DFT results

At the r2SCAN meta-GGA level, orthorhombic Mg3TeS2 in Pnma shows a net spin moment of 0.00 Bohr magnetons per atom.
At the HSEsol level, tetragonal MgLiRbSe2 in I-4m2 shows a net spin moment of 0.00 Bohr magnetons per atom.
At the r²SCAN+U level, ZnCoSi2O6 in R3 shows a net spin moment of 0.00 Bohr magnetons per atom.
According to r2SCAN meta-GGA, monoclinic SnPbF4 in P2_1 has a net spin moment of 0.00 Bohr magnetons per atom.
According to r2SCAN meta-GGA, wurtzite HgTe has a net spin moment of 0.00 Bohr magnetons per atom.
According to r2SCAN meta-GGA, rhombohedral Fe2Ca3Ba2H13 in R3m has a net spin moment of 0.05 Bohr magnetons per atom.
At the r2SCAN meta-GGA level, monoclinic LiNaSb2O4 in Pc shows a net spin moment of 0.00 Bohr magnetons per atom.
At the r2SCAN meta-GGA level, hexagonal BeNi3Hf2 in P6_3/mmc shows a net spin moment of 0.00 Bohr magnetons per atom.